PBE0 predicts that HfTi2O6 [C222] has a computed VBM–CBM gap of 6.07 eV.
PBEsol gives Zn2Sc3AlO8 [R-3m] (+2% biaxial strain in the (0001) plane) a computed VBM–CBM gap of 2.89 eV.
HSE06@PBE gives AlB₂P₃ [P3m1, No. 156] a computed VBM–CBM gap of 0.92 eV.
LDA predicts that Li₃SbO₄ [Pmn2₁, No. 31] (fixed Li₃AsO₄ cell) has a computed VBM–CBM gap of 2.78 eV.
HSE06@PBE predicts that ordered WS₀.₇₅Se₁.₂₅ [P3m1, No. 156] (ε_biax = +3% in the (0001) plane, all other strains zero) has a computed VBM–CBM gap of 0.94 eV.
In experiments on unstrained ZnS (2H, P63mc), the band gap is 3.91 eV (2 K, gap at Gamma). HSE06@PBE gives 2H-ZnS (biaxial ε_∥ = -1%, (101̄0) plane) a computed VBM–CBM gap of 3.26 eV.
r²SCAN+SOC predicts that a sheet of HfTe2I2 has a computed VBM–CBM gap of 1.26 eV.
WC predicts that InGa₃Al₂P₆ [Pm, No. 6] (+1.5% strain along [010], no Poisson relaxation) has a computed VBM–CBM gap of 1.43 eV.